Computed values

gas-phase ligand exchange Rh(Me-amd)(CO)2 + Si2H6 → RhH(CO)2 + CH3NC(CH3)N(CH3)SiH2SiH3, Me-amd: N,N'-dimethylacetamidinate; ωB97X-D3(BJ); Rh-N distance (reacting bond in the first reactant) 2.07 Å; Rh-N Mayer bond order (reacting bond in the first reactant) 0.93; Hirshfeld charge on the Rh in the first reactant 0.22 e; Si-H distance (reacting bond in the second reactant) 1.49 Å; Si-H Mayer bond order (reacting bond in the second reactant) 0.95; Hirshfeld charge on the Si at the reaction site in the second reactant 0.2 e